Simulation summary

Task: estimate the HSE result for a polar-face SiO$_2$/4H-SiC structure with one C atom near the interface replaced by N (in 4H-SiC, 1.5 Å from Si-face SiO$_2$/4H-SiC(0001) interface 1, site coordinated by 4 Si) (remark: one site in one model).
Answer: total spin magnetisation in charge state 0 1 Bohr magnetons, shortest bond length of the N atom, to Si, charge state 0 1.775 Å, IAO charge of the N atom, charge state 0 -1.03 e and maximum on-site spin moment from Hirshfeld partitioning, on Si, charge state 0 0.49 Bohr magnetons

Q: What does r²SCAN give for an O atom (bonded to 3 In; 3.26 Å from the defect) at interstitial H (charge -1; as a hydroxyl; nearest metals In at 2.5 Å, In at 2.6 Å, In at 2.8 Å, In at 2.9 Å and In at 3.3 Å) in glassy In$_2$O$_3$ (remark: not checked against measurements; a learned potential made the glass; it may ionize in a larger cell; metals trap two of the electrons, and in HSE06 such forms are almost never as stable as charge +1; without the cell's charged background, about 0.2 eV higher per unit of positive charge; with the core hole its sign may differ)?
A: The O 1s XPS binding energy shift (initial-state approximation) referenced to the mean of all O sites in the defect-free film is -0.18 eV and the initial-state contribution to the O 1s binding energy shift, referenced to the same atom with no defect present is -0.17 eV.

Task: estimate the PBEsol on HSE06 geometries result for a Sr–W defect pair (Sr$_{Hf}$–W$_{Hf}$) in m-hafnia (charge -1, spin 1/2, about C1 symmetry, nucleus: O with 1 W at 1.91 Å, 1 Hf at 2.07 Å and 1 Sr at 2.46 Å, 1.91 Å from the atom with the most spin).
Answer: isotropic hyperfine interaction with the oxygen-17 nucleus 2.70 MHz, A$_{dip}$(¹⁷O) (A∥ = A$_{iso}$ + 2A_dip) -9.95 MHz and N↑ − N↓ in the atom's Voronoi cell 0.073 electrons

Task: estimate the HSE06 on r²SCAN geometries result for an O vacancy (charge +1) in amorphous phase of In-Ga-Zn-O with 4:1:1 cation stoichiometry (remark: not checked against measurements; a learned potential made the glass; such forms are almost never the stable ones; most sites may ionize in a larger cell; some sites aren't minima in HSE06).
Answer: site-averaged root-mean-square width of the overall ESR hyperfine envelope from In, Ga and H nuclei (12 sites) 250.2 mT, σ of the entire EPR pattern (In, Ga and H hfs), min of 12 sites 48.9 mT, second-moment width √M$_2$ of the whole EPR spectrum from In, Ga and H hyperfine couplings (highest of 12 sites) 662.0 mT and 1σ variation in the total rms hyperfine broadening of the ESR spectrum by In, Ga and H nuclei over 12 sites 168.1 mT

Q: What does ωB97M-V//ωB97X-D3(BJ) give for gaseous BMePh (name: methyl(phenyl)boron) (remark: not checked against measurements; a ground state's spin is unsure)?
A: The adiabatic EA is 0.48 eV.

Q: What does harmonic transition-state theory on rev-vdW-DF2 give for breakdown of CH$_2$CC already adsorbed on Si/Ti-terminated Ti$_5$Si$_3$(0001) into CH$_2$* and C2* (remark: this method missed its lab check on barriers; the program warned about an electronic state)?
A: The log10 k$_f$(200 °C) in s⁻¹ is 2.4, the log10 k$_f$(300 °C) in s⁻¹ is 4.2 and the log10 k$_f$(400 °C) in s⁻¹ is 5.5.

Q: What does LC-ωPBE-D3(BJ)/SMD//B3LYP-D4 with no outer waters and a literature proton hydration energy give for the deprotonation of [Mg(C$_2$H$_6$O$_7$P$_2$)(H$_2$O)$_4$] to [Mg(C$_2$H$_5$O$_7$P$_2$)(H$_2$O)$_4$]⁻ and H⁺ in aqueous solution (ligand, in any protonation state: 1-hydroxyethane-1,1-diphosphonate) (remark: the same calculation in ωB97M-V/SMD missed its lab check; the method's mean absolute error on like measurements is 4.1 log units)?
A: The acid dissociation constant (pKa) at 25 °C is 7.9.

Task: estimate the optB86b-vdW on r²SCAN geometries result for vacancy-assisted Be migration in iridium oxide [P4$_2$/mnm] (substituting for Ir, as a complex with a vacant Ir site) (remark: the same calculation in r2SCAN missed its lab check; a structure wasn't relaxed in its final electronic state; a lower path may be missing).
Answer: E$_a$ for diffusion at constant c$_v$ 3.58 eV

Task: estimate the r²SCAN-D4//ωB97X-D3(BJ) result for the gas-phase protolysis SiF2(OH)2 + H2O → SiF(OH)3 + HF (remark: the same calculation in ωB97M-V missed its lab check on activation energies).
Answer: ΔH‡(298 K) relative to separated reactants on the singlet surface 74.7 kJ/mol

Q: What does HSE06 ΔSCF on r²SCAN geometries give for an O atom (neighbours In at 2.04 Å (which has 5 O), In at 2.08 Å (6 O), In at 2.10 Å (4 O); 2.67 Å from the defect) at an O vacancy holding one H (charge -1; as H on metal; the missing O was bonded to 2 In and 2 Zn; nearest metals Zn at 1.7 Å, In at 1.9 Å, Zn at 2.2 Å, In at 2.4 Å and Zn at 3.3 Å) in amorphous phase of In-Ga-Zn-O with 3:1:1 cation stoichiometry (remark: not checked against measurements; a learned potential made the glass; it may ionize in a larger cell; metals trap two of the electrons, and in HSE06 such forms are almost never as stable as charge +1; without the cell's charged background, about 0.2 eV higher per unit of positive charge)?
A: The O 1s BE shift vs. mean O BE of the defect-free film is -0.57 eV.

Q: What does r²SCAN give for Ag replacing Zr (Ag$_{Zr}$) in monoclinic zirconium dioxide (net magnetization 1 μB (q = 0), 0 μB (q = -1)) (remark: one charge is never the lowest (negative U); the same atoms are lower as another defect; from an extrapolated curve; such values missed their lab check)?
A: The relaxation energy in charge state 0, from the equilibrium geometry of charge state -1 is 0.94 eV and the Huang-Rhys parameter for charge state 0, from the relaxed geometry of charge state -1 is 24.

Q: What does HSE06 (relaxed in HSE06) + transition-state theory with r²SCAN prefactors give for H interstitial in amorphous In-Zn-O (In:Zn = 1:1) (S4 (162-atom structural model)) (remark: a learned potential made the glass; the activation energy is too high, to judge by measurements; corrected for the glass's own relaxation)?
A: The log10 of the Arrhenius prefactor of the diffusivity in cm²/s for charge +1 between 100 and 400 °C is -2.1.

Task: estimate the HSE result for a F–La defect pair (F$_{O}$–La$_{Hf}$) in zircon-type hafnium silicate (charge -1, spin 1/2, about Cs symmetry, nucleus: Si with 4 O at 1.64 to 1.68 Å, 2.87 Å from the atom with the most spin) (remark: this charge is never the stable one; the isotropic part lacks core polarization).
Answer: weakest principal silicon-29 hyperfine coupling -23.0 MHz, median-magnitude eigenvalue of A(²⁹Si) -23.1 MHz and ²⁹Si HF tensor principal value A$_{ii}$ (largest in magnitude) -49.7 MHz

Q: What does r²SCAN give for the polar Pca2₁ phase of HfO$_2$ with 6.25 cat.% Lu and compensating vacancies on 1.56% of O sites (Hf$_{30}$Lu$_2$O$_{63}$ SQS (one configuration), (001) film strained biaxially by 0%, collective polarization reversal, anions crossing the cation planes, Pbcm-mediated) (remark: not checked against measurements)?
A: The polarisation switching barrier is 182.6 meV per formula unit, the reaction energy of polarization switching, E$_{final}$ − E$_{initial}$, without dopant rearrangement is 2.6 meV per formula unit and the spontaneous polarization P$_s$ (half the switched charge along c) is 68.4 μC/cm².

Q: What does rev-vdW-DF2 give for the band of the Si-N stretch of NH2 bonded to Si (2 modes per cell) at the reacting site after the step N-H* + HfCp(NMe2)3 → N-Hf(C5H5)(NMe2)2* + HNMe2 on β-Si$_3$N$_4$(0001) with surface densities of 6.0 nm⁻² for NH$_2$ and 6.0 nm⁻² for NH (lateral cell size 1.5 nm²) (remark: such values missed their lab check in r2SCAN+rVV10; the product may have lower forms)?
A: The intensity-weighted band centre (harmonic) is 823 1/cm.

Q: What does r²SCAN+rVV10//rev-vdW-DF2 give for the decomposition of surface-bound (CH3)2NNH2 to surface-bound CH3N(CH2)NH2 and H on Mo(110) with 5.3 coadsorbed Br atoms per nm² (1.12 nm² of surface per periodic cell) (remark: the same calculation in rev-vdW-DF2 missed its lab check on clean surfaces' barriers; any barrier to entering the layer is left out)?
A: The energy of the activated complex relative to the reactant in the gas phase is -0.71 eV.

Task: estimate the r²SCAN result for Zr on Si's site next to interstitial Cu in α-quartz SiO2 [P3221] (in its lowest form at each charge) (remark: the supercell may bias an open shell's anisotropy; not checked against measurements).
Answer: P$_{min}$ (q = +2, E$_F$ at VBM), lowest principal value of the elastic dipole tensor P$_{ij}$ (P > 0 for expansion) -6.2 eV, intermediate principal component of the defect elastic dipole in charge state +2, Fermi energy at the valence-band maximum, positive for a defect that expands the host 3.4 eV and maximum principal elastic dipole, charge +2, E$_F$ − E$_{VBM}$ = 0 (positive for expansion) 12.9 eV

Q: What does r²SCAN give for an In atom (bonded to 6 O; 3.50 Å from the defect) at an O vacancy (charge +2; the missing O was bonded to 3 In; nearest metals In at 2.4 Å, In at 2.5 Å, Zn at 2.8 Å, In at 3.2 Å and In at 3.4 Å) in amorphous In-Zn-O with In:Zn = 2:1 (remark: not checked against measurements; a learned potential made the glass; without the cell's charged background, about 0.2 eV higher per unit of positive charge; with the core hole its sign may differ)?
A: The In 1s XPS binding energy shift (initial-state approximation) referenced to the mean of all In sites in the defect-free film is 0.31 eV and the initial-state contribution to the In 1s binding energy shift, referenced to the same atom with no defect present is 0.12 eV.

Q: What does harmonic transition-state theory on rev-vdW-DF2 give for SiH$_3$CH$_3$* → CH$_3$* + SiH$_3$* on C54-TiSi$_2$(111) (Si-terminated) with 5.9 I/nm² preadsorbed (simulation cell of 1.36 nm² in the surface plane) (remark: this method missed its lab check on clean surfaces' barriers; the layer has a lower arrangement that the search missed; DFT didn't follow the whole path)?
A: The log10 k$_f$(200 °C) in s⁻¹ is -6.3, the log10 k$_f$(300 °C) in s⁻¹ is -3.5, the log10 k$_f$(400 °C) in s⁻¹ is -1.6 and the log₁₀ of the reaction probability per gas-surface collision at 300 °C, without blocking by the layer is -15.8.

Task: estimate the r²SCAN+rVV10 result for a lone Pb adatom on an octahedrally coordinated (1T) PtS$_2$ monolayer.
Answer: shortest distance to an S atom at the most stable adsorption site 2.75 Å, height h at the preferred adsorption site, above the top atom of the clean surface 1.98 Å, Bader charge in the most favourable adsorption site 0.88 e and size of the adatom's Hirshfeld spin moment at its lowest-energy binding site 0.00 Bohr magnetons

Task: estimate the RPBE//rev-vdW-DF2 result for Ir(cyclo[CCHCHCHCH])(CH2CHCHCH2) adsorbed on Ir(100) (remark: the same calculation in rev-vdW-DF2 missed its lab check; an adsorbate's ring lies on the surface, and has nearly left its metal).
Answer: formation energy relative to Ir(s), CH$_4$(g) and H$_2$(g) 9.56 eV

Task: estimate the r²SCAN on HSE06 geometries result for a Sr–Sr defect pair (Sr$_{Hf}$–Sr$_{Hf}$) in HZO [Pc] (spin-1/2 center of approximate C1 symmetry in the -1 charge state, polar o-phase, Hf and Zr ordered on alternate (001) planes) (remark: this charge is never the stable one).
Answer: net spin magnetization summed over all Hf sites -0.02 electrons, net spin magnetization summed over all O sites 1.00 electrons, net spin magnetization summed over all Sr sites 0.03 electrons and net spin magnetization summed over all Zr sites 0.00 electrons

Q: What does HSE06 on r²SCAN geometries give for an extra Ir atom in amorphous MgSiO3 (charge -1, Fermi level at mid-gap, mean over cells' lowest sites) (remark: not checked against measurements; a learned potential made the glass)?
A: The insertion energy relative to an isolated Ir atom is -1.76 eV.

Q: What does r²SCAN give for niobium nitride [Fm$\bar{3}$m] (stretched equally in all directions within (100), thickness unconstrained) (remark: in r2SCAN the structure is unstable, or nearly so, even before it's strained)?
A: The relative volume change at 0.8% biaxial strain is 1.3 %, the relative volume change at 2% biaxial strain is 3.2 %, the relative volume change at 4% biaxial strain is 6.4 %, the relative volume change at 6% biaxial strain is 9.7 %, the relative volume change at 8% biaxial strain is 13.0 % and the relative volume change at 10% biaxial strain is 16.3 %.

Q: What does r²SCAN give for an O atom (bonded to 3 In and 1 Zn; 2.87 Å from the defect) at interstitial H (charge -1; as a hydroxyl; nearest metals In at 2.6 Å, In at 2.7 Å, In at 2.7 Å, In at 2.8 Å and In at 2.9 Å) in amorphous phase of In-Ga-Zn-O with 2:3:1 cation stoichiometry (remark: such values missed their lab check; a learned potential made the glass; it may ionize in a larger cell; metals trap two of the electrons, and in HSE06 such forms are almost never as stable as charge +1; includes a lasting rearrangement of the glass)?
A: The ¹⁷O QCC (C_Q) is -1.29 MHz and the η$_Q$ is 0.89.

Q: What does r²SCAN+rVV10 give for the band of the symmetric Ru-C stretch of CH2 bonded to C and three Ru (mixed with the skeletal bend at Ru bonded to C and 9 Ru; one mode per cell) at the reacting site after the step ZnEt2 → ZnEt* + Et* on bare ruthenium (0001) substrate (lateral cell size 1.0 nm²) (remark: not checked against measurements; the product may have lower forms)?
A: The absolute IR intensity A per cell (E-field perpendicular to the surface) is 0.1 km/mol.

Q: What does r²SCAN+rVV10 give for 16-formula-unit wurtzite SrO supercell with 1 Be_Sr (sp. gr. P1, zero external stress) (remark: not checked against measurements; the wurtzite cell's phonons weren't tested)?
A: The avg. bond distance for Sr is 2.476 Å, the ECoN(Sr) is 4.7, the avg. bond distance for Be is 1.614 Å and the ECoN(Be) is 3.

Q: What does optB88-vdW//rev-vdW-DF2 give for Ni(dmap)2 adsorbed on Ni/Si-terminated NiSi(111) precovered with 7.8 Ni per nm² (1.54 nm² cell, dmap: 1-dimethylamino-2-propoxide) (remark: the same calculation in rev-vdW-DF2 missed its lab check on clean surfaces; an adsorbed state may be short-lived; the clean surface was searched harder than the layer; it binds differently on the clean surface)?
A: The ΔE$_{ads}$ relative to the clean surface (positive = weaker adsorption) is 1.40 eV.

Task: estimate the HSE result for an O vacancy with added N near the interface of amorphous Hf0.5Zr0.5O2 on amorphous SiO2 (1.2 Å into the amorphous Hf0.5Zr0.5O2 from interface 1) (remark: one site in one model; the passivant doesn't stay bonded at the defect; the defect moves or rebonds away from this site; includes a wider rearrangement of the stack; an unsure charge correction; this method missed its lab check).
Answer: +5/+4 trap level above the valence band edge of amorphous Hf$_{0.5}$Zr$_{0.5}$O$_2$ 1.60 eV

Q: What does B2GP-PLYP-D3(BJ)//ωB97X-D3(BJ) give for gaseous AsH(NEtMe)2 (name: bis(ethylmethylamino)arsine) (remark: not checked against measurements; the ion is at best metastable)?
A: The adiabatic EA is -0.52 eV and the anion vertical detachment energy is 0.87 eV.

Q: What does r²SCAN ΔSCF give for an added N atom (bonded to 3 Hf at 2.01 to 2.21 Å and 1 Ti at 2.37 Å; 2.4 Å into the amorphous HfO2 from the electrode's outer plane) at N on O's site (2.4 Å into the amorphous HfO2 from the electrode's outer plane) in a stack of metal-insulator-metal stack (amorphous HfO$_2$, TiN(001) electrodes) (remark: atoms' shifts narrowly missed their lab check; one small model of the interface; the stack has a lower, rebuilt form; includes a wider rearrangement of the stack)?
A: The N 1s CEBE (zero at E$_F$, scale calibrated to one measured line) is 396.48 eV and the ΔE$_B$(N 1s) relative to the electrode-interior average without the defect is -0.64 eV.

Task: estimate the r²SCAN with HSE06 band edges result for Re replacing Zn (Re$_{Zn}$) in Zn$_4$SeS$_3$ [P$\bar{4}$3m] (chemically ordered alloy) (remark: spin-orbit coupling matters here, and is left out; less sure for a partly filled d or f shell; a charge may not be stable; an unsure finite-size correction; the host's gap may be too narrow).
Answer: (3+/2+) triple donor level above the valence band 0.21 eV and (3+/2+) triple donor level below the conduction band 2.82 eV